Relaxed structures from a DFT study of Zr on Si's site at the perfect 60° dislocation in Si (Fd-3m)

They can include metastable forms and reference structures, such as a clean host or a free molecule. Learned potentials proposed many of the starting structures, and made any amorphous part.

The defect in the dipole's cell (Si575Zr, charge +1, net moment 1 μB), relaxed in r2SCAN:
576
Lattice="18.2425 -18.9558 -1.0481 21.6862 18.9558 0.6063 0 0 15.3992" pbc="T T T"
Si 23.807 -0.382 -0.19
Si 25.943 0.489 -0.207
Si 17.615 -2.763 -0.062
Si 19.825 -16.2 0.012
Si 22.11 -15.398 0.024
Si 22.261 -5.911 0.049
Si 15.466 -3.605 0.006
Si 22.097 -3.547 -0.034
Si 24.301 -2.707 -0.028
Si 15.485 -15.418 0.075
Si 15.639 -13.071 0.139
Si 22.277 -13.027 0.072
Si 24.55 -12.259 0.113
Si 17.847 -12.245 0.091
Si 17.892 -9.885 0.108
Si 24.597 -9.86 0.109
Si 20.104 -9.078 0.083
Si 13.486 -6.855 0.145
Si 20.049 -6.714 0.052
Si 26.841 -6.617 0.123
Si 15.629 -5.962 0.087
Si 29.055 -3.264 0.147
Si 11.296 -3.183 0.142
Si 13.519 -9.18 0.175
Si 26.853 -9.054 0.17
Si 29.103 -5.745 0.191
Si 11.317 -9.934 0.339
Si 10.888 -0.934 0.332
Si 31.557 -2.59 0.382
Si 9.127 -6.149 0.48
Si 38.798 -0.425 0.517
Si 32.188 -0.26 0.544
Si 6.914 -6.796 0.601
Si 9.142 -3.863 0.588
Si 34.487 0.459 0.566
Zr 29.426 -0.264 0.687
Si 34.941 2.779 0.747
Si 4.992 -2.753 0.755
Si 30.722 3.688 0.878
Si 32.986 6.702 0.877
Si 5.435 -0.415 0.97
Si 7.709 0.309 1.039
Si 1.149 0.411 0.976
Si 30.768 6.003 0.991
Si 28.729 2.483 1.136
Si 8.398 2.621 1.134
Si 28.6 9.853 1.135
Si 10.838 3.295 1.342
Si 10.839 5.751 1.296
Si 26.462 6.771 1.318
Si 13.087 9.071 1.316
Si 26.411 9.097 1.298
Si 24.309 13.053 1.346
Si 17.673 5.916 1.43
Si 24.301 5.933 1.383
Si 13.091 6.643 1.359
Si 19.885 6.711 1.425
Si 19.837 9.074 1.398
Si 15.343 9.869 1.375
Si 22.05 9.875 1.371
Si 22.099 12.233 1.395
Si 15.394 12.265 1.377
Si 17.669 13.024 1.416
Si 24.462 15.407 1.419
Si 15.615 2.728 1.493
Si 22.307 2.756 1.528
Si 17.823 3.55 1.51
Si 24.464 3.582 1.461
Si 17.834 15.392 1.47
Si 20.122 16.188 1.478
Si 13.966 -0.459 1.674
Si 20.522 -0.408 1.721
Si 16.103 0.39 1.661
Si 22.697 0.416 1.726
Si 27.119 -0.048 1.831
Si 18.764 -15.395 1.948
Si 18.747 -3.565 1.879
Si 25.551 -3.408 1.928
Si 14.368 -2.812 1.926
Si 20.93 -2.753 1.867
Si 16.526 -16.232 1.974
Si 18.936 -13.032 2.004
Si 21.176 -12.225 1.998
Si 21.229 -9.853 2.007
Si 16.792 -9.098 2.036
Si 23.47 -9.052 2.023
Si 16.734 -6.744 2.012
Si 23.436 -6.662 1.986
Si 18.918 -5.925 1.967
Si 25.678 -5.819 2.025
Si 12.358 -3.917 2.045
Si 27.818 -2.491 2.037
Si 14.571 -12.263 2.071
Si 14.607 -9.928 2.096
Si 27.975 -9.907 2.112
Si 30.237 -6.598 2.145
Si 12.428 -6.201 2.122
Si 32.526 -5.863 2.246
Si 10.229 -9.189 2.299
Si 32.654 -3.474 2.312
Si 10.224 -6.884 2.362
Si 35.001 -2.754 2.358
Si 5.866 -5.973 2.548
Si 8.123 -2.956 2.547
Si 35.506 -0.423 2.46
Si 37.777 0.386 2.457
Si 31.061 0.68 2.529
Si 5.938 -3.645 2.648
Si 33.932 3.614 2.697
Si 10.841 -0.904 2.777
Si 31.727 2.917 2.793
Si 34.05 5.939 2.783
Si 2.191 -0.403 2.901
Si 4.479 0.404 2.938
Si 8.564 -0.673 2.96
Si 4.954 2.743 2.996
Si 29.714 6.779 2.953
Si 29.693 9.089 3.022
Si 7.299 3.469 3.061
Si 27.753 3.478 3.148
Si 7.421 5.863 3.094
Si 27.597 5.864 3.152
Si 9.708 6.609 3.197
Si 11.963 9.917 3.221
Si 25.32 9.909 3.211
Si 12.143 2.627 3.321
Si 14.282 5.883 3.304
Si 16.517 6.697 3.342
Si 23.191 6.724 3.306
Si 16.481 9.078 3.309
Si 23.14 9.077 3.286
Si 18.721 9.862 3.323
Si 18.776 12.231 3.338
Si 25.351 12.24 3.255
Si 21.017 13.028 3.33
Si 25.567 2.824 3.413
Si 14.389 3.499 3.381
Si 21.171 3.562 3.434
Si 21.005 5.92 3.355
Si 21.193 15.388 3.392
Si 23.437 16.214 3.371
Si 12.681 0.306 3.502
Si 18.986 2.753 3.455
Si 17.211 -0.42 3.628
Si 19.373 0.406 3.62
Si 23.87 -0.389 3.689
Si 22.103 -3.547 3.81
Si 17.628 -2.763 3.794
Si 24.317 -2.721 3.84
Si 26.012 0.519 3.77
Si 19.825 -16.198 3.863
Si 15.478 -15.425 3.908
Si 22.107 -15.392 3.872
Si 22.275 -13.023 3.921
Si 17.845 -12.248 3.936
Si 20.103 -9.079 3.929
Si 20.049 -6.714 3.895
Si 15.637 -5.956 3.941
Si 22.262 -5.912 3.897
Si 15.482 -3.601 3.851
Si 11.217 -3.006 3.854
Si 15.635 -13.073 3.974
Si 24.548 -12.256 3.958
Si 17.89 -9.887 3.954
Si 24.597 -9.86 3.956
Si 26.851 -9.055 4.014
Si 13.51 -6.874 4.049
Si 26.847 -6.622 3.971
Si 29.099 -5.734 4.037
Si 29.115 -3.272 4.001
Si 13.542 -9.184 4.054
Si 11.336 -9.907 4.196
Si 31.546 -2.629 4.231
Si 9.134 -6.111 4.314
Si 32.202 -0.323 4.288
Si 6.922 -6.778 4.436
Si 9.133 -3.81 4.409
Si 38.807 -0.43 4.374
Si 34.491 0.409 4.389
Si 5.016 -2.753 4.621
Si 34.941 2.741 4.575
Si 33.013 6.742 4.74
Si 1.137 0.415 4.821
Si 30.789 3.79 4.781
Si 5.534 -0.426 4.86
Si 30.8 6.084 4.86
Si 7.878 0.289 4.976
Si 8.431 2.628 4.994
Si 26.465 6.758 5.049
Si 28.604 9.865 4.967
Si 10.846 5.756 5.15
Si 26.416 9.09 5.084
Si 28.708 2.924 5.24
Si 10.854 3.304 5.2
Si 24.299 5.946 5.226
Si 13.095 6.646 5.209
Si 13.089 9.073 5.166
Si 19.836 9.075 5.248
Si 15.345 9.87 5.225
Si 22.05 9.876 5.219
Si 22.1 12.236 5.245
Si 15.396 12.265 5.23
Si 24.313 13.053 5.202
Si 15.604 2.73 5.339
Si 24.444 3.601 5.319
Si 17.669 5.914 5.28
Si 19.883 6.711 5.276
Si 17.671 13.021 5.267
Si 17.844 15.386 5.325
Si 24.476 15.409 5.281
Si 20.125 16.186 5.329
Si 22.297 2.759 5.37
Si 17.818 3.546 5.358
Si 13.834 -0.501 5.496
Si 15.998 0.381 5.495
Si 20.527 -0.411 5.559
Si 22.685 0.417 5.558
Si 18.755 -3.568 5.731
Si 20.937 -2.755 5.717
Si 27.249 -0.321 5.697
Si 16.516 -16.232 5.819
Si 18.757 -15.402 5.799
Si 21.168 -12.237 5.849
Si 23.414 -6.698 5.836
Si 18.928 -5.926 5.817
Si 12.288 -3.74 5.809
Si 25.537 -3.502 5.794
Si 14.373 -2.809 5.763
Si 18.929 -13.04 5.854
Si 14.598 -12.274 5.924
Si 21.217 -9.868 5.856
Si 16.802 -9.094 5.887
Si 23.455 -9.078 5.873
Si 16.745 -6.739 5.862
Si 12.385 -6.065 5.938
Si 25.648 -5.882 5.876
Si 27.785 -2.635 5.867
Si 14.631 -9.948 5.955
Si 27.974 -9.904 5.96
Si 30.234 -6.599 5.99
Si 10.239 -9.148 6.143
Si 32.526 -5.872 6.105
Si 10.22 -6.846 6.204
Si 32.659 -3.487 6.154
Si 35.003 -2.758 6.21
Si 35.515 -0.43 6.301
Si 37.783 0.383 6.313
Si 31.405 0.645 6.255
Si 5.885 -5.971 6.399
Si 8.185 -2.957 6.418
Si 29.119 0.866 6.385
Si 5.982 -3.639 6.51
Si 34.005 3.627 6.538
Si 31.819 2.935 6.632
Si 34.078 5.952 6.631
Si 2.168 -0.401 6.735
Si 4.437 0.414 6.749
Si 4.952 2.748 6.838
Si 29.706 6.846 6.806
Si 8.764 -0.73 6.916
Si 7.298 3.483 6.901
Si 7.418 5.872 6.938
Si 29.7 9.144 6.87
Si 27.57 3.861 7.045
Si 27.506 6.145 7.018
Si 9.707 6.615 7.045
Si 25.341 9.875 7.043
Si 23.145 9.085 7.136
Si 11.963 9.919 7.071
Si 25.371 12.219 7.095
Si 12.147 2.598 7.18
Si 25.548 2.795 7.241
Si 14.387 3.49 7.235
Si 14.279 5.877 7.157
Si 21.012 5.921 7.202
Si 16.514 6.694 7.192
Si 23.198 6.736 7.154
Si 16.48 9.075 7.159
Si 18.72 9.86 7.174
Si 18.774 12.228 7.19
Si 21.014 13.025 7.181
Si 21.186 15.385 7.244
Si 23.424 16.214 7.217
Si 18.986 2.754 7.303
Si 21.17 3.562 7.283
Si 17.202 -0.416 7.443
Si 12.745 0.282 7.426
Si 19.374 0.406 7.45
Si 23.81 -0.399 7.513
Si 25.948 0.449 7.505
Si 17.62 -2.757 7.636
Si 19.827 -16.203 7.714
Si 22.111 -15.402 7.725
Si 20.045 -6.72 7.749
Si 22.256 -5.921 7.747
Si 15.472 -3.596 7.705
Si 22.098 -3.557 7.663
Si 24.305 -2.734 7.681
Si 15.489 -15.43 7.769
Si 15.641 -13.079 7.835
Si 22.274 -13.032 7.772
Si 24.547 -12.266 7.812
Si 17.846 -12.249 7.789
Si 17.891 -9.889 7.806
Si 24.593 -9.87 7.808
Si 20.101 -9.083 7.781
Si 13.499 -6.832 7.844
Si 26.841 -6.641 7.822
Si 15.639 -5.948 7.785
Si 29.097 -3.3 7.848
Si 11.296 -3.179 7.841
Si 13.542 -9.15 7.873
Si 26.848 -9.067 7.867
Si 29.095 -5.751 7.89
Si 11.343 -9.88 8.039
Si 10.887 -0.931 8.031
Si 31.541 -2.629 8.066
Si 9.128 -6.144 8.179
Si 38.81 -0.43 8.238
Si 32.24 -0.324 8.186
Si 34.513 0.399 8.241
Si 6.914 -6.788 8.3
Si 9.142 -3.858 8.287
Si 34.957 2.735 8.429
Si 4.992 -2.757 8.455
Si 30.801 3.845 8.58
Si 33.028 6.771 8.576
Si 5.431 -0.417 8.671
Si 7.705 0.307 8.739
Si 1.156 0.407 8.687
Si 30.814 6.129 8.689
Si 29.051 0.904 8.837
Si 8.396 2.62 8.834
Si 28.598 9.863 8.832
Si 28.641 3.155 8.949
Si 10.837 3.295 9.041
Si 10.838 5.751 8.995
Si 26.432 6.82 8.987
Si 13.086 9.069 9.016
Si 26.398 9.133 8.982
Si 24.315 13.04 9.04
Si 17.674 5.92 9.129
Si 24.29 5.942 9.079
Si 13.091 6.642 9.059
Si 19.888 6.713 9.124
Si 19.839 9.076 9.098
Si 15.345 9.863 9.078
Si 22.052 9.878 9.069
Si 22.1 12.235 9.094
Si 15.396 12.255 9.083
Si 17.67 13.019 9.121
Si 24.463 15.398 9.117
Si 15.617 2.732 9.193
Si 22.291 2.755 9.224
Si 17.825 3.554 9.209
Si 24.438 3.59 9.151
Si 17.841 15.385 9.18
Si 20.126 16.185 9.185
Si 13.966 -0.454 9.375
Si 20.515 -0.41 9.417
Si 27.178 -0.288 9.443
Si 16.103 0.394 9.362
Si 22.685 0.413 9.415
Si 18.761 -15.401 9.649
Si 18.748 -3.566 9.578
Si 25.534 -3.494 9.638
Si 14.372 -2.805 9.625
Si 20.93 -2.756 9.563
Si 16.525 -16.238 9.673
Si 18.93 -13.039 9.704
Si 21.168 -12.236 9.698
Si 21.218 -9.868 9.707
Si 16.797 -9.096 9.736
Si 23.455 -9.077 9.723
Si 16.736 -6.743 9.711
Si 23.415 -6.697 9.685
Si 18.919 -5.926 9.666
Si 25.649 -5.878 9.721
Si 12.362 -3.907 9.745
Si 27.773 -2.601 9.699
Si 14.581 -12.26 9.766
Si 14.613 -9.923 9.794
Si 27.972 -9.914 9.811
Si 30.229 -6.613 9.839
Si 12.436 -6.189 9.821
Si 10.239 -9.162 10.001
Si 32.519 -5.877 9.953
Si 32.639 -3.492 9.995
Si 31.157 0.714 9.993
Si 10.23 -6.863 10.064
Si 34.986 -2.759 10.06
Si 8.124 -2.956 10.248
Si 35.489 -0.429 10.168
Si 37.765 0.381 10.174
Si 5.867 -5.974 10.251
Si 5.939 -3.646 10.35
Si 31.76 2.94 10.447
Si 33.964 3.618 10.365
Si 10.841 -0.9 10.476
Si 34.061 5.948 10.471
Si 2.192 -0.408 10.611
Si 4.479 0.401 10.643
Si 8.564 -0.673 10.66
Si 4.952 2.74 10.698
Si 29.721 6.827 10.662
Si 29.701 9.128 10.728
Si 7.298 3.466 10.762
Si 7.418 5.859 10.794
Si 27.607 3.765 10.935
Si 27.54 6.077 10.896
Si 9.706 6.605 10.898
Si 11.96 9.909 10.923
Si 25.321 9.907 10.923
Si 12.144 2.629 11.021
Si 14.282 5.884 11.005
Si 16.518 6.697 11.044
Si 23.19 6.731 11.006
Si 16.483 9.077 11.013
Si 23.139 9.082 10.988
Si 18.723 9.861 11.026
Si 18.778 12.229 11.043
Si 25.352 12.237 10.959
Si 21.02 13.027 11.034
Si 25.537 2.809 11.088
Si 14.39 3.5 11.082
Si 21.169 3.564 11.137
Si 21.005 5.921 11.056
Si 21.193 15.386 11.1
Si 23.44 16.206 11.074
Si 12.681 0.308 11.203
Si 18.986 2.754 11.157
Si 17.211 -0.419 11.328
Si 19.373 0.407 11.318
Si 26.033 0.495 11.334
Si 23.88 -0.385 11.359
Si 22.096 -3.551 11.511
Si 17.63 -2.762 11.494
Si 24.307 -2.728 11.523
Si 19.82 -16.201 11.565
Si 15.471 -15.431 11.602
Si 22.103 -15.395 11.574
Si 22.271 -13.028 11.622
Si 17.841 -12.251 11.637
Si 20.099 -9.083 11.63
Si 20.045 -6.718 11.597
Si 15.641 -5.953 11.642
Si 22.258 -5.917 11.595
Si 15.484 -3.599 11.551
Si 11.218 -3.002 11.556
Si 15.63 -13.077 11.674
Si 24.544 -12.263 11.659
Si 17.888 -9.89 11.656
Si 24.59 -9.869 11.657
Si 26.845 -9.068 11.716
Si 13.514 -6.869 11.749
Si 26.833 -6.643 11.669
Si 29.082 -5.756 11.732
Si 29.073 -3.308 11.678
Si 13.55 -9.178 11.752
Si 11.345 -9.895 11.894
Si 31.488 -2.641 11.896
Si 32.018 -0.308 11.949
Si 9.137 -6.105 12.019
Si 6.925 -6.772 12.145
Si 9.134 -3.805 12.112
Si 38.79 -0.428 12.089
Si 34.376 0.418 12.053
Si 5.018 -2.754 12.323
Si 34.929 2.735 12.257
Si 30.842 3.813 12.448
Si 33.029 6.757 12.43
Si 1.127 0.413 12.529
Si 5.539 -0.427 12.563
Si 30.818 6.104 12.552
Si 7.881 0.288 12.678
Si 8.432 2.627 12.695
Si 28.605 9.873 12.683
Si 26.446 6.808 12.836
Si 26.408 9.127 12.829
Si 28.702 3.121 12.863
Si 10.853 3.304 12.901
Si 10.845 5.756 12.851
Si 24.295 5.95 12.927
Si 13.095 6.645 12.911
Si 13.088 9.072 12.868
Si 15.344 9.87 12.93
Si 22.052 9.874 12.924
Si 22.102 12.234 12.948
Si 15.394 12.265 12.934
Si 24.316 13.048 12.909
Si 15.604 2.729 13.04
Si 24.445 3.604 13.009
Si 17.67 5.912 12.982
Si 19.884 6.708 12.979
Si 19.838 9.072 12.951
Si 17.668 13.022 12.971
Si 17.831 15.389 13.028
Si 24.479 15.405 12.984
Si 20.116 16.186 13.033
Si 22.298 2.761 13.074
Si 17.819 3.544 13.061
Si 13.834 -0.502 13.197
Si 15.999 0.379 13.196
Si 22.697 0.421 13.241
Si 20.536 -0.407 13.254
Si 27.178 -0.299 13.325
Si 18.754 -3.568 13.432
Si 20.936 -2.753 13.416
Si 16.5 -16.229 13.52
Si 18.748 -15.402 13.499
Si 21.166 -12.237 13.549
Si 23.413 -6.695 13.536
Si 18.927 -5.926 13.519
Si 12.288 -3.744 13.51
Si 25.517 -3.492 13.487
Si 14.372 -2.812 13.463
Si 27.763 -2.607 13.537
Si 18.925 -13.04 13.554
Si 14.593 -12.277 13.624
Si 21.217 -9.867 13.557
Si 16.8 -9.095 13.589
Si 23.455 -9.076 13.573
Si 16.744 -6.741 13.563
Si 12.384 -6.07 13.639
Si 25.648 -5.875 13.572
Si 14.627 -9.952 13.656
Si 27.973 -9.903 13.662
Si 30.232 -6.595 13.683
Si 10.24 -9.157 13.845
Si 32.517 -5.854 13.803
Si 32.627 -3.457 13.832
Si 28.986 1.041 13.836
Si 10.22 -6.853 13.907
Si 34.976 -2.744 13.907
Si 35.417 -0.403 13.985
Si 37.727 0.391 14.01
Si 31.313 0.681 13.964
Si 5.885 -5.969 14.105
Si 8.186 -2.956 14.121
Si 5.984 -3.638 14.213
Si 34.008 3.623 14.222
Si 31.821 2.944 14.326
Si 34.071 5.946 14.326
Si 2.172 -0.4 14.433
Si 4.44 0.415 14.449
Si 4.952 2.748 14.538
Si 29.716 6.826 14.514
Si 8.767 -0.731 14.617
Si 7.299 3.484 14.602
Si 7.418 5.873 14.639
Si 29.704 9.128 14.577
Si 9.706 6.615 14.747
Si 27.534 6.084 14.762
Si 23.145 9.08 14.84
Si 11.961 9.919 14.774
Si 25.336 9.885 14.781
Si 25.369 12.226 14.813
Si 12.147 2.596 14.881
Si 25.575 2.825 14.926
Si 14.386 3.488 14.936
Si 27.674 3.78 14.858
Si 14.279 5.875 14.857
Si 21.012 5.917 14.907
Si 16.513 6.691 14.893
Si 23.199 6.728 14.861
Si 16.48 9.072 14.86
Si 18.719 9.859 14.874
Si 18.774 12.226 14.889
Si 21.014 13.024 14.881
Si 21.185 15.383 14.942
Si 23.424 16.216 14.916
Si 18.987 2.75 15.005
Si 21.173 3.557 14.989
Si 17.206 -0.42 15.143
Si 12.745 0.28 15.126
Si 19.381 0.402 15.149
